Simulation summary

Formula, System, Theory, Shortest bond length Ir-Ir [Å], Longest bond length Ir-Ir [Å], Bond length Ir-Cl (to the adsorbate) [Å], Bond length Ir-Ti (to the adsorbate) [Å]
adsorbate-free Ir(111), "surface Ir atom (bonded to 9 Ir, and to Cl and Ti of the adsorbate; 0.1 Å above the adsorbate-free surface's top heavy atom) beside intact adsorbed TiCl4, coverage 0.98 per nm²", r2SCAN+rVV10, 2.68, 2.83, 2.41, 2.96